RuCd31O16Te16 (C2) by r²SCAN (remark: the magnetic order is undecided) → maximum magnetic moment on an individual atom 2.02 Bohr magnetons, magnetisation μ0M 0.00 T, energy of the lowest non-ferromagnetic order relative to the ferromagnetic state -2 meV per magnetic atom
Mn7SiO12 (I41/acd) by r²SCAN+U → maximum magnetic moment on an individual atom 4.21 Bohr magnetons, magnetisation μ0M 1.61 T, energy of the lowest non-ferromagnetic order relative to the ferromagnetic state 17 meV per magnetic atom
NbTa2S6 (C2/m) by r²SCAN (remark: the magnetic order is undecided) → maximum magnetic moment on an individual atom 0.25 Bohr magnetons, magnetisation μ0M 0.00 T, magnitude of the spin polarization at the Fermi level 0.00 %, energy of the lowest non-ferromagnetic order relative to the ferromagnetic state -2 meV per magnetic atom
MnIn17Mo3O36 (P1) by r²SCAN (remark: the magnetic order is undecided) → maximum magnetic moment on an individual atom 3.25 Bohr magnetons, magnetisation μ0M 0.07 T, energy of the lowest non-ferromagnetic order relative to the ferromagnetic state 0.0 meV per magnetic atom